{"formula": "K₃H₂F", "sg": "#71", "xc": "HSE", "arithmetic mean of the Voigt and Reuss shear moduli [GPa]": 13.08, "Hill-averaged Young's modulus [GPa]": 31.81, "VRH Poisson's ratio": 0.216, "longitudinal wave velocity of the polycrystalline aggregate [km s⁻¹]": 4.492, "polycrystalline transverse sound velocity [km s⁻¹]": 2.703, "θ_D^el [K]": 320.6}
{"formula": "PdIn", "case": "(001) film, about 10 Å thick, with Cd for the outermost In", "xc": "r²SCAN", "density of states within about 0.2 eV of the Fermi energy [states/eV per atom]": 0.344}
{"formula": "fluorite-type CoSi₂", "case": "germanium substitutional on cobalt, 1 in 8", "xc": "GGA-PBEsol", "density of states within about 0.4 eV of the Fermi energy [states/eV per atom]": 0.234}
{"formula": "Nb₂Pt₉Al", "sg": "#123", "case": "neutral vacant platinum site (site 1 of 4), 24-atom cell", "xc": "r²SCAN", "density of states within about 0.4 eV of the Fermi energy [states/eV per atom]": 0.607}
{"formula": "Ti₅Sb₃", "case": "(101)-oriented film, about 7 Å thick, with Hf for the outermost Ti", "xc": "r²SCAN", "workfunction [eV]": 3.80}
{"formula": "ZrSeTe", "case": "arsenic substitutional on selenium in a sheet, 1 in 12", "xc": "r2SCAN+D3(BJ)-ATM", "remark": "doubtful", "substitution energy [eV]": 1.43}
{"formula": "TiNiCu₂", "case": "(001)-oriented film, about 10 Å thick ({001} on the underlying tetragonal axes), with Al for the outermost Cu", "xc": "GGA-PBEsol", "workfunction [eV]": 3.36}
{"formula": "BaGaP2O8", "sg": "C2/m", "case": "Se substituting for P, 1 in 8", "xc": "r²SCAN", "remark": "doubtful", "substitution energy [eV]": 4.70}
{"formula": "La2YLuO6", "sg": "P21/c", "case": "Eu substituting for La, 1 in 8", "xc": "GGA-PBEsol", "net magnetic moment of the simulation cell (spin only) [μ_B]": 6, "maximum spin magnetic moment on a single atom [μ_B]": 6.067}
{"formula": "wurtzite MgSe", "xc": "DSH", "theoretical max. energy gap near E_F [eV]": 4.635, "theoretical electronic gap between occupied and empty levels [eV]": 4.635, "measured": "MgSe (zincblende, F-43m): band gap 4.0 eV"}
{"formula": "Y₃Cu₂Zn₄", "sg": "#12", "case": "(001) surface, 7.6 Å film", "xc": "MACE-MPA-0 (machine-learned potential)", "specific surface energy [J/m2]": 0.93}
{"formula": "RuWO₅", "sg": "#51", "xc": "PBEsol+DMFT", "highest long-lived on-site d-electron moment in the paramagnetic (PM) phase [μ_B]": 0.226, "maximum instantaneous local moment of a d shell [μ_B]": 1.552, "quasiparticle mass renormalization": 1.218}
{"formula": "FrLuSe2", "sg": "R-3m", "case": "(11-20) surface, 8.2 Å film", "xc": "GGA-PBEsol", "specific surface energy [J/m2]": 0.45}
{"formula": "Nb3SiC", "sg": "Cmcm", "case": "N substituting for C, 1 in 6", "xc": "LDA", "density of states within about 0.4 eV of the Fermi energy [states/eV per atom]": 0.456}
{"formula": "Ir5Rh", "sg": "Amm2", "case": "(110) surface, 4.6 Å film", "xc": "BLYP", "remark": "doubtful: it includes the strain energy of another functional's geometry", "specific surface energy [J/m2]": 2.10}
{"formula": "Zr2TiTe6", "case": "neutral Ti-on-Zr antisite in a sheet, 27-atom cell, from the pure elements", "xc": "HSE", "remark": "doubtful: it includes the strain energy of another functional's geometry", "ΔE_f [eV]": 0.76}
{"formula": "L12 Pt₃Ag", "sg": "#221", "case": "iron substitutional on silver, 1 in 8", "xc": "PBEsol+DMFT", "highest long-lived on-site d-electron moment in the paramagnetic (PM) phase [μ_B]": 2.918, "maximum instantaneous local moment of a d shell [μ_B]": 3.056}
{"formula": "Li₂SnGeS₄", "sg": "#8", "case": "neutral vacant germanium site, 32-atom cell, from the pure elements", "xc": "r2SCAN+SOC", "remark": "doubtful: it includes the strain energy of another functional's geometry", "ΔE_f [eV]": 3.17}
{"formula": "SrAgCrSe₃", "sg": "#11", "xc": "PET-OMat-S (machine-learned potential)", "arithmetic mean of the Voigt and Reuss shear moduli [GPa]": 22.50, "Hill-averaged Young's modulus [GPa]": 58.47, "VRH Poisson's ratio": 0.300}
{"formula": "LaAt₃", "sg": "#63", "case": "free-standing 2D crystal, 2 layers", "xc": "LDA (VWN)", "theoretical energy gap [eV]": 1.55}
{"formula": "LiSr₂RuO₆", "sg": "#225", "case": "neutral vacant lithium site, 40-atom cell, from the pure elements", "xc": "r²SCAN", "ΔE_f [eV]": 5.01}
{"formula": "Bi₂Sb₂STe₅", "sg": "#10", "case": "free-standing 2D crystal, 1 layer", "xc": "HSE06+D3", "cleavage energy E_cl [J/m2]": 0.25}
{"formula": "NiAs-type PdTe", "case": "silicon substitutional on palladium, 1 in 16", "xc": "r²SCAN", "substitution energy [eV]": 1.68}
{"formula": "PtTe₂", "sg": "#186", "case": "free-standing 2D crystal, 1 layer", "xc": "r2SCAN+D3(BJ)", "formation energy from the elements [eV/atom]": -0.28}
{"formula": "Hf4NbC2N3", "sg": "Cm", "case": "neutral Hf vacancy (site 2 of 4), 30-atom cell", "xc": "HSE", "density of states within about 0.4 eV of the Fermi energy [states/eV per atom]": 0.189}
{"formula": "Mg₅Ag₅Zn₂", "sg": "#12", "case": "neutral vacant silver site (13-fold site), 36-atom cell, from the pure elements", "xc": "SG4", "remark": "doubtful: it includes the strain energy of another functional's geometry", "ΔE_f [eV]": 1.06}
{"formula": "TaRhCu4", "sg": "F-43m", "case": "neutral Rh vacancy, 24-atom cell", "xc": "GGA-PBEsol", "density of states within about 0.4 eV of the Fermi energy [states/eV per atom]": 0.474}
{"formula": "Be₂ZnTe₃", "sg": "#9", "xc": "HSE", "theoretical smallest direct gap [eV]": 3.109}
{"formula": "La₄RhPd", "sg": "#124", "xc": "r²SCAN", "cell parameter a [Å]": 7.207, "lattice parameter c [Å]": 6.657, "mass density [g cm⁻³]": 7.348, "average nearest-neighbor distance ⟨d_NN⟩ [Å]": 3.082, "minimum nearest-neighbour distance [Å]": 3.067}
{"formula": "ScHfTi₂Sb₂", "sg": "#107", "case": "(100) surface, 3.9 Å film", "xc": "r²SCAN", "specific surface energy [J/m2]": 1.63}
{"formula": "Bi₁₂SnO₂₀", "sg": "#197", "xc": "r²SCAN", "formation energy from the elements [eV/atom]": -1.32}
{"formula": "Hf₄Se₅S₃", "sg": "#6", "xc": "PET-OMat-S+D3(BJ) (machine-learned potential)", "formation energy from the elements [eV/atom]": -1.47}